Simulation summary

amorphous InGaZnO4, O atom (bonded to 1 In and 3 Zn at 1.90 to 2.18 Å), defect-free, quenched sample 8; DFT (r2SCAN) (remark: such values missed their lab check; a learned potential made the glass); quadrupole coupling C_Q of ¹⁷O: 0.58 MHz; field-gradient asymmetry η: 0.07